DFT results

Task: estimate the HSE result for neutral hydrogen at an interstitial site in Zr₄C₂NO in R-3m, rhombohedral (vs. pure elements, 32 atoms/cell) (remark: doubtful: it includes the strain energy of another functional's geometry).
Answer: ΔEf 0.54 eV

Task: estimate the LDA result for a neutral sulfur-on-selenium antisite defect (site 7 of 7) in Ti₂Sn₂SSe₇ in P3m1, trigonal (vs. pure elements, 36 atoms/cell) (remark: doubtful: it includes the strain energy of another functional's geometry).
Answer: ΔEf -0.37 eV

Task: estimate the r²SCAN result for a neutral Ag vacancy in Ba2Mg3Ag in R-3m (24-atom cell, from the pure elements).
Answer: ΔEf 0.79 eV

Q: What does MACE-MPA-0 (machine-learned potential) give for a neutral barium-on-gallium antisite defect (11-fold site) in BaNi₄Ga₆ in P-6m2, hexagonal (vs. pure elements, 33 atoms/cell)?
A: The ΔEf is 2.76 eV.

Q: What does rev-vdW-DF2 give for a neutral aluminum-on-palladium antisite defect (next to 1 Al, 6 Pd and 7 Sc) in Sc₂Pd₃Al in P-3m1, trigonal (vs. pure elements, 48 atoms/cell) (remark: doubtful: it includes the strain energy of another functional's geometry)?
A: The ΔEf is 0.89 eV.

Task: estimate the LDA result for a neutral vacancy on the magnesium sublattice (14-fold site) in CaMg₆Cu₆ in P6/mmm, hexagonal (vs. pure elements, 39 atoms/cell) (remark: doubtful: it includes the strain energy of another functional's geometry).
Answer: ΔEf 0.20 eV

Task: estimate the SevenNet-l3i5 (machine-learned potential) result for a neutral calcium-on-lead antisite defect in CaPbHf₂O₆ in Imm2, orthorhombic (vs. pure elements, 40 atoms/cell).
Answer: ΔEf -4.05 eV

Task: estimate the GGA-PBEsol result for a neutral vacancy on the oxygen sublattice (6-fold site) in Sr₂Fe₃O₃S₂ in Pbam, orthorhombic (vs. pure elements, 40 atoms/cell).
Answer: ΔEf 4.00 eV

Task: estimate the rVV10 result for a neutral S-on-Mo antisite in WMoS3Te in R3m (24-atom cell, from the pure elements).
Answer: ΔEf 3.93 eV

Q: What does GGA-PBEsol give for a neutral vacancy on the magnesium sublattice (next to 6 Mg and 6 Sc) in Mg₅Sc₄ in I4/mmm, tetragonal (Sc-rich limit, 27-atom supercell)?
A: The ΔEf is 1.50 eV.

Q: What does HSE give for a neutral barium-on-copper antisite defect in Ba₃Cu₃Si₂ in R-3m, rhombohedral (vs. pure elements, 32 atoms/cell) (remark: doubtful: it includes the strain energy of another functional's geometry)?
A: The ΔEf is 2.72 eV.

Task: estimate the GGA-PBEsol result for a neutral Fe vacancy in LaTi2FeO6 in R3 (40-atom cell, from the pure elements).
Answer: ΔEf -1.84 eV

Q: What does SCAN give for a neutral As vacancy (site 2 of 4) in Ga2AlAs2Sb in Pm (24-atom cell, from the pure elements) (remark: doubtful: it includes the strain energy of another functional's geometry)?
A: The ΔEf is 3.81 eV.

Task: estimate the HSE result for a neutral aluminum-on-scandium antisite defect in ScPt₆Al in P4/mmm, tetragonal (vs. pure elements, 32 atoms/cell) (remark: doubtful: it includes the strain energy of another functional's geometry).
Answer: ΔEf 1.68 eV

Q: What does r²SCAN give for a neutral vacancy on the carbon sublattice in Nb₄GaC₂P in P-6m2, hexagonal (vs. pure elements, 32 atoms/cell)?
A: The ΔEf is 2.28 eV.

Q: What does HSE give for a neutral arsenic-on-niobium antisite defect (site 3 of 5) in TaNb₅As₂P₄ in P1, triclinic (vs. pure elements, 48 atoms/cell) (remark: doubtful: it includes the strain energy of another functional's geometry)?
A: The ΔEf is 4.53 eV.